Computed values

1. a-Ga-Zn-O (cation ratio Ga:Zn = 1:5), O atom (bonded to 4 Zn at 1.89 to 2.34 Å), defect-free, quenched sample 3: r²SCAN with semicore states (remark: such values missed their lab check; a learned potential made the glass) ¹⁷O quadrupole coupling constant (C_Q) 2.00 MHz
2. a-In-Zn-O (cation ratio In:Zn = 5:1), O atom (bonded to 3 In and 1 Zn; 3.05 Å from the defect) at interstitial H (charge -1; as H on metal; nearest metals In at 1.7 Å, In at 1.8 Å, In at 2.7 Å, Zn at 3.4 Å and Zn at 3.6 Å): LAK on r²SCAN geometries (remark: such values missed their lab check; a learned potential made the glass; usually not the lowest form at this charge) ¹⁷O quadrupole coupling constant (C_Q) 1.75 MHz
3. a-In-Ga-O (cation ratio In:Ga = 3:1), O atom (bonded to 4 In; 3.35 Å from the defect) at interstitial H (charge +1; as a hydroxyl; nearest metals Ga at 2.5 Å, In at 2.5 Å, In at 2.6 Å, In at 2.6 Å and In at 3.1 Å): HSE06 on r²SCAN geometries (remark: such values missed their lab check; a learned potential made the glass) ¹⁷O quadrupole coupling constant (C_Q) 3.52 MHz
4. a-In-Zn-O (cation ratio In:Zn = 2:1), O atom (bonded to 3 In and 1 Zn; 3.63 Å from the defect) at an O vacancy (charge 0; the missing O was bonded to 3 In and 1 Zn; nearest metals In at 1.7 Å, In at 2.2 Å, Zn at 2.3 Å, In at 2.7 Å and Zn at 3.4 Å): HSE06 on r²SCAN geometries (remark: such values missed their lab check; a learned potential made the glass; it may ionize in a larger cell) ¹⁷O quadrupole coupling constant (C_Q) 3.90 MHz
5. a-InGaZnO (In:Ga:Zn = 2:1:2), O atom (neighbours Zn at 1.92 Å (which has 4 O), Zn at 2.00 Å (4 O), In at 2.09 Å (5 O), Zn at 2.50 Å (4 O); 3.13 Å from the defect) at interstitial H (charge -1; as H on metal; nearest metals Zn at 1.6 Å, Ga at 2.9 Å, In at 3.0 Å, Zn at 3.0 Å and In at 3.5 Å): HSE06 on r²SCAN geometries (remark: such values missed their lab check; a learned potential made the glass; usually not the lowest form at this charge; the sign means little, as η is near 1) ¹⁷O quadrupole coupling constant (C_Q) -3.65 MHz, EFG tensor asymmetry 0.87
6. amorphous In-Ga oxide (In:Ga = 1:2), O atom (bonded to 1 In and 2 Ga at 1.86 to 2.18 Å), defect-free, quenched sample 7: r²SCAN with semicore states (remark: such values missed their lab check; a learned potential made the glass) ¹⁷O quadrupole coupling constant (C_Q) 5.22 MHz
7. a-InGaZnO (In:Ga:Zn = 2:3:1), O atom (bonded to 3 In and 1 Ga; 3.12 Å from the defect) at an O vacancy holding one H (charge -1; as H on metal; the missing O was bonded to 1 In, 1 Ga and 1 Zn; nearest metals In at 1.8 Å, Zn at 2.1 Å, Ga at 2.3 Å, In at 3.2 Å and In at 3.3 Å): LAK on r²SCAN geometries (remark: such values missed their lab check; a learned potential made the glass; it may ionize in a larger cell; metals trap two of the electrons, and in HSE06 such forms are almost never as stable as charge +1; includes a lasting rearrangement of the glass) ¹⁷O quadrupole coupling constant (C_Q) 2.59 MHz
8. a-InGaZnO (In:Ga:Zn = 1:4:1), O atom (bonded to 1 In and 2 Ga; 3.79 Å from the defect) at an O vacancy holding one H (charge -1; as H on metal; the missing O was bonded to 1 In and 3 Ga; nearest metals Ga at 1.8 Å, Ga at 2.0 Å, In at 2.5 Å, Ga at 2.5 Å and Ga at 3.1 Å): r2SCAN (remark: such values missed their lab check; a learned potential made the glass; metals trap two of the electrons, and in HSE06 such forms are almost never as stable as charge +1) ¹⁷O quadrupole coupling constant (C_Q) 3.96 MHz, EFG tensor asymmetry 0.68
9. a-Ga-Zn-O (cation ratio Ga:Zn = 5:1), O atom (bonded to 2 Ga; 3.14 Å from the defect) at an O vacancy holding one H (charge -1; as H on metal; the missing O was bonded to 3 Ga; nearest metals Ga at 1.6 Å, Ga at 1.7 Å, Ga at 2.1 Å, Ga at 3.2 Å and Ga at 3.6 Å): r2SCAN (remark: such values missed their lab check; a learned potential made the glass; metals trap two of the electrons) ¹⁷O quadrupole coupling constant (C_Q) 5.51 MHz, EFG tensor asymmetry 0.75
10. melt-quenched amorphous InGaZnO4 (quench rate 3 K/ps), O atom (bonded to 3 In and 1 Zn; 3.77 Å from the defect) at an O vacancy with one H 4.4 Å away (charge +1; as H on metal; the missing O was bonded to 2 Ga and 1 Zn; the metals nearest to the vacant site are Ga at 1.8 Å, Ga at 2.0 Å, Zn at 2.7 Å, Zn at 2.9 Å and Zn at 3.2 Å): HSE06 on r²SCAN geometries (remark: such values missed their lab check; a learned potential made the glass; the sign means little, as η is near 1) ¹⁷O quadrupole coupling constant (C_Q) 2.47 MHz
11. a-In-Ga-O (cation ratio In:Ga = 2:1), O atom (bonded to 3 In and 1 Ga at 1.86 to 2.39 Å), defect-free, quenched sample 8: LAK on r²SCAN geometries (remark: such values missed their lab check; a learned potential made the glass) ¹⁷O quadrupole coupling constant (C_Q) 3.54 MHz
12. a-InGaZnO (In:Ga:Zn = 5:1:6), O atom (neighbours Ga at 1.86 Å (which has 4 O), Zn at 2.03 Å (3 O), In at 2.15 Å (6 O), Zn at 2.45 Å (5 O); 3.5 Å from the defect) at an O vacancy with one H 3.7 Å away (charge -1; as H on metal; the missing O was bonded to 2 In and 2 Zn; the metals nearest to the vacant site are Zn at 1.8 Å, In at 2.0 Å, Zn at 2.3 Å, In at 2.7 Å and In at 3.4 Å): HSE06 on r²SCAN geometries (remark: such values missed their lab check; a learned potential made the glass; it may ionize in a larger cell; metals trap two of the electrons, and in HSE06 such forms are almost never as stable as charge +1) ¹⁷O quadrupole coupling constant (C_Q) 4.34 MHz, EFG tensor asymmetry 0.74